{"compound": "near-interface carbon interstitial in SiO2/4H-SiC(11-20)", "system": "4H-SiC side of interface 2, 0.7 Å deep, C_1Si_3 in the +2 state, C_1Si_3 in the -2 state", "method": "TASK", "remark": "one site in one model; not converged with the cell's size; its depth differs with its charge; the same calculation in HSE06 missed its lab check", "transition level above valence band of 4H-SiC (+2/+1) [eV]": 0.02}